DFT results

According to vdW-DF, the (10-10) surface plane of hcp technetium [P6_3/mmc, No. 194] (4.7 Å film) has a surface energy of 2.5 J/m². At the DFT-r2SCAN level, the (0 0 1) surface plane of MgO (magnesia) (12.6 Å film) shows a surface energy of 1.1 J/m². Measurements on the (001) surface of MgO (Fm-3m) find a surface energy of 1.2 J/m² (rock-salt, (001) face). According to DFT-r2SCAN, a neutral Hf vacancy (V_Hf) in TiZrHfN3 [Imm2, No. 44] (30-atom cell, from the pure elements) (remark: doubtful: it includes the strain energy of another functional's geometry) has a formation energy of 2.3 eV. According to DFT-PBEsol, Ta substituting for Hf (Ta_Hf) in a sheet of HfWSTe3 (25% Ta) has a height between the outermost atoms of 3.836 Å, a mean distance from the doped site to its 2 nearest neighbours of 2.397 Å and a change in area per atom of -0.382 %.